Simulation summary

Within r2SCAN+rVV10, amorphous Ge₉As₁₅Te₅₆S₂₀ (at.%) (remark: a learned potential made the glass) is found to have a harmonic specific heat at 500 K of 0.256 J/(g K) and a harmonic specific heat at 600 K of 0.257 J/(g K). amorphous P₉Se₉₁ (at.%) was studied in r2SCAN+rVV10 (remark: a learned potential made the glass), where its harmonic specific heat at 100 K equals 0.234 J/(g K), its harmonic specific heat at 150 K equals 0.275 J/(g K), its harmonic specific heat at 200 K equals 0.296 J/(g K), its harmonic specific heat at 250 K equals 0.308 J/(g K), its harmonic specific heat at 300 K equals 0.315 J/(g K) and its harmonic specific heat at 400 K equals 0.323 J/(g K). amorphous Ge25Sb20Te55 was studied in r2SCAN+rVV10 (remark: a learned potential made the glass), where its harmonic specific heat at 500 K equals 0.219 J/(g K) and its harmonic specific heat at 600 K equals 0.220 J/(g K). amorphous ZnO-SnO₂ (molar ratio 75:25) was studied in r2SCAN+rVV10 (remark: a learned potential made the glass), where its harmonic specific heat at 100 K equals 0.210 J/(g K), its harmonic specific heat at 150 K equals 0.299 J/(g K), its harmonic specific heat at 200 K equals 0.367 J/(g K), its harmonic specific heat at 250 K equals 0.416 J/(g K), its harmonic specific heat at 300 K equals 0.451 J/(g K) and its harmonic specific heat at 400 K equals 0.494 J/(g K). amorphous La₀.₆₁Al₀.₃₉O₀.₆₁N₀.₅₉ was studied in r2SCAN+rVV10 (remark: a learned potential made the glass), where its harmonic specific heat at 500 K equals 0.436 J/(g K) and its harmonic specific heat at 600 K equals 0.450 J/(g K). Within r2SCAN+rVV10, amorphous In₂O₃-Ga₂O₃-ZnO (molar ratio 31.2:25:43.8) (remark: a learned potential made the glass) is found to have a harmonic specific heat at 500 K of 0.492 J/(g K) and a harmonic specific heat at 600 K of 0.507 J/(g K). Within r2SCAN+rVV10, amorphous Hf60Zr28Ti12 oxide (remark: a learned potential made the glass) is found to have a harmonic specific heat at 100 K of 0.133 J/(g K), a harmonic specific heat at 150 K of 0.203 J/(g K), a harmonic specific heat at 200 K of 0.259 J/(g K), a harmonic specific heat at 250 K of 0.300 J/(g K), a harmonic specific heat at 300 K of 0.331 J/(g K) and a harmonic specific heat at 400 K of 0.369 J/(g K). amorphous ZrO₂–HfO₂–Al₂O₃ (59.7 mol% ZrO₂, 29.8 mol% HfO₂, 10.5 mol% Al₂O₃) was studied in r2SCAN+rVV10 (remark: a learned potential made the glass), where its harmonic specific heat at 100 K equals 0.152 J/(g K), its harmonic specific heat at 150 K equals 0.240 J/(g K), its harmonic specific heat at 200 K equals 0.310 J/(g K), its harmonic specific heat at 250 K equals 0.363 J/(g K), its harmonic specific heat at 300 K equals 0.402 J/(g K) and its harmonic specific heat at 400 K equals 0.452 J/(g K). Within r2SCAN+rVV10, amorphous TiO₂–HfO₂–WO₃–Ta₂O₅ (47.1 mol% TiO₂, 32.5 mol% HfO₂, 15.7 mol% WO₃, 4.7 mol% Ta₂O₅) (remark: a learned potential made the glass) is found to have a harmonic specific heat at 500 K of 0.449 J/(g K) and a harmonic specific heat at 600 K of 0.466 J/(g K). amorphous 33.9Na₂O·66.1SiO₂ was studied in r2SCAN+rVV10 (remark: a learned potential made the glass), where its harmonic specific heat at 500 K equals 1.03 J/(g K) and its harmonic specific heat at 600 K equals 1.08 J/(g K). Co₇₁Nb₁₃B₁₆ glass (at.%) was studied in r2SCAN meta-GGA (remark: a learned potential made the glass), where its harmonic specific heat at 500 K equals 0.426 J/(g K) and its harmonic specific heat at 600 K equals 0.432 J/(g K). amorphous B₁₈H₅Si₇₇ (mass density 2.435 g cm⁻³) was studied in r2SCAN+rVV10 (remark: a learned potential made the glass), where its harmonic specific heat at 500 K equals 0.928 J/(g K) and its harmonic specific heat at 600 K equals 0.960 J/(g K). Within r2SCAN+rVV10, amorphous Hf74Al17Si9 oxide (remark: a learned potential made the glass) is found to have a harmonic specific heat at 500 K of 0.374 J/(g K) and a harmonic specific heat at 600 K of 0.388 J/(g K). amorphous HfO₂–Al₂O₃–La₂O₃–TiO₂ (43.4 mol% HfO₂, 16.4 mol% Al₂O₃, 15.1 mol% La₂O₃, 25 mol% TiO₂) was studied in r2SCAN+rVV10 (remark: a learned potential made the glass), where its harmonic specific heat at 500 K equals 0.452 J/(g K) and its harmonic specific heat at 600 K equals 0.468 J/(g K). amorphous Ta₂O₅-Nb₂O₅ (molar ratio 92:8) was studied in r2SCAN+rVV10 (remark: a learned potential made the glass), where its harmonic specific heat at 100 K equals 0.131 J/(g K), its harmonic specific heat at 150 K equals 0.191 J/(g K), its harmonic specific heat at 200 K equals 0.238 J/(g K), its harmonic specific heat at 250 K equals 0.273 J/(g K), its harmonic specific heat at 300 K equals 0.300 J/(g K) and its harmonic specific heat at 400 K equals 0.336 J/(g K). Within r2SCAN+rVV10, amorphous Ge₁₉Te₄₇Se₃₄ (at.%) (remark: a learned potential made the glass) is found to have a harmonic specific heat at 100 K of 0.188 J/(g K), a harmonic specific heat at 150 K of 0.215 J/(g K), a harmonic specific heat at 200 K of 0.228 J/(g K), a harmonic specific heat at 250 K of 0.234 J/(g K), a harmonic specific heat at 300 K of 0.238 J/(g K) and a harmonic specific heat at 400 K of 0.242 J/(g K). amorphous As₃₅Sb₁₂Te₅₃ (at.%) was studied in r2SCAN+rVV10 (remark: a learned potential made the glass), where its harmonic specific heat at 100 K equals 0.182 J/(g K), its harmonic specific heat at 150 K equals 0.205 J/(g K), its harmonic specific heat at 200 K equals 0.215 J/(g K), its harmonic specific heat at 250 K equals 0.220 J/(g K), its harmonic specific heat at 300 K equals 0.223 J/(g K) and its harmonic specific heat at 400 K equals 0.226 J/(g K). Ni₆₈W₅Si₂₇ glass (at.%) was studied in r2SCAN meta-GGA (remark: a learned potential made the glass; some cells are partly ordered), where its harmonic specific heat at 500 K equals 0.422 J/(g K) and its harmonic specific heat at 600 K equals 0.428 J/(g K). amorphous B₁₀C₄₆H₃₂Si₁₂ (mass density 2.359 g cm⁻³) was studied in r2SCAN+rVV10 (remark: a learned potential made the glass), where its harmonic specific heat at 100 K equals 0.169 J/(g K), its harmonic specific heat at 150 K equals 0.343 J/(g K), its harmonic specific heat at 200 K equals 0.529 J/(g K), its harmonic specific heat at 250 K equals 0.714 J/(g K), its harmonic specific heat at 300 K equals 0.891 J/(g K) and its harmonic specific heat at 400 K equals 1.19 J/(g K). amorphous Ga₈Ge₁₁Se₈₁ (at.%) was studied in r2SCAN+rVV10 (remark: a learned potential made the glass), where its harmonic specific heat at 100 K equals 0.224 J/(g K), its harmonic specific heat at 150 K equals 0.266 J/(g K), its harmonic specific heat at 200 K equals 0.287 J/(g K), its harmonic specific heat at 250 K equals 0.299 J/(g K), its harmonic specific heat at 300 K equals 0.305 J/(g K) and its harmonic specific heat at 400 K equals 0.312 J/(g K). amorphous Ge₃₈Sb₆Te₂₉Se₂₇ (at.%) was studied in r2SCAN+rVV10 (remark: a learned potential made the glass), where its harmonic specific heat at 100 K equals 0.201 J/(g K), its harmonic specific heat at 150 K equals 0.232 J/(g K), its harmonic specific heat at 200 K equals 0.246 J/(g K), its harmonic specific heat at 250 K equals 0.253 J/(g K), its harmonic specific heat at 300 K equals 0.257 J/(g K) and its harmonic specific heat at 400 K equals 0.262 J/(g K). Within r2SCAN+rVV10, amorphous 75PbO·25Ga₂O₃ (remark: a learned potential made the glass) is found to have a harmonic specific heat at 100 K of 0.148 J/(g K), a harmonic specific heat at 150 K of 0.192 J/(g K), a harmonic specific heat at 200 K of 0.224 J/(g K), a harmonic specific heat at 250 K of 0.247 J/(g K), a harmonic specific heat at 300 K of 0.264 J/(g K) and a harmonic specific heat at 400 K of 0.284 J/(g K). Fe₅₆Co₂₅Zr₅B₁₄ glass (at.%) was studied in r2SCAN meta-GGA (remark: a learned potential made the glass), where its harmonic specific heat at 500 K equals 0.457 J/(g K) and its harmonic specific heat at 600 K equals 0.464 J/(g K). W₆₉Y₃₁ glass (at.%) was studied in r2SCAN meta-GGA (remark: a learned potential made the glass), where its harmonic specific heat at 100 K equals 0.122 J/(g K), its harmonic specific heat at 150 K equals 0.141 J/(g K), its harmonic specific heat at 200 K equals 0.150 J/(g K), its harmonic specific heat at 250 K equals 0.154 J/(g K), its harmonic specific heat at 300 K equals 0.156 J/(g K) and its harmonic specific heat at 400 K equals 0.158 J/(g K). Within r2SCAN+rVV10, amorphous TiO₂–ZrO₂–TeO₂ (35 mol% TiO₂, 6 mol% ZrO₂, 59 mol% TeO₂) (remark: a learned potential made the glass) is found to have a harmonic specific heat at 100 K of 0.195 J/(g K), a harmonic specific heat at 150 K of 0.284 J/(g K), a harmonic specific heat at 200 K of 0.352 J/(g K), a harmonic specific heat at 250 K of 0.402 J/(g K), a harmonic specific heat at 300 K of 0.440 J/(g K) and a harmonic specific heat at 400 K of 0.488 J/(g K). Within r2SCAN+rVV10, amorphous La₂O₃–Y₂O₃ (61 mol% La₂O₃, 39 mol% Y₂O₃) (remark: a learned potential made the glass) is found to have a harmonic specific heat at 500 K of 0.408 J/(g K) and a harmonic specific heat at 600 K of 0.416 J/(g K). Co₄₇Fe₃₀P₂₃ glass (at.%) was studied in r2SCAN meta-GGA (remark: a learned potential made the glass), where its harmonic specific heat at 500 K equals 0.465 J/(g K) and its harmonic specific heat at 600 K equals 0.470 J/(g K). Within r2SCAN meta-GGA, Zr₅₆Ti₃₃Si₁₁ glass (at.%) (remark: a learned potential made the glass) is found to have a harmonic specific heat at 500 K of 0.348 J/(g K) and a harmonic specific heat at 600 K of 0.351 J/(g K). Within r2SCAN+rVV10, amorphous Ge31Se57S12 (remark: a learned potential made the glass) is found to have a harmonic specific heat at 500 K of 0.340 J/(g K) and a harmonic specific heat at 600 K of 0.343 J/(g K). Within r2SCAN+rVV10, amorphous Ga₁₃Ge₇Sb₅₀S₃₀ (at.%) (remark: a learned potential made the glass; the alloy has partly unmixed) is found to have a harmonic specific heat at 500 K of 0.288 J/(g K) and a harmonic specific heat at 600 K of 0.290 J/(g K). Within r2SCAN+rVV10, amorphous Nb₂O₅–SiO₂–GeO₂ (24.2 mol% Nb₂O₅, 46 mol% SiO₂, 29.8 mol% GeO₂) (remark: a learned potential made the glass; the cells have voids) is found to have a harmonic specific heat at 100 K of 0.223 J/(g K), a harmonic specific heat at 150 K of 0.332 J/(g K), a harmonic specific heat at 200 K of 0.418 J/(g K), a harmonic specific heat at 250 K of 0.488 J/(g K), a harmonic specific heat at 300 K of 0.543 J/(g K) and a harmonic specific heat at 400 K of 0.623 J/(g K). amorphous B₆₀N₃₂Si₈ (mass density 2.116 g cm⁻³) was studied in r2SCAN+rVV10 (remark: a learned potential made the glass), where its harmonic specific heat at 500 K equals 1.35 J/(g K) and its harmonic specific heat at 600 K equals 1.48 J/(g K).